{"compound": "Gd2 Ni2 O5", "space_group": "No. 55", "method": "r²SCAN+U", "formation energy [eV per atom]": -2.50}
{"compound": "In1 Mg1 O2", "space_group": "No. 143", "method": "r2SCAN", "formation energy [eV per atom]": -2.17}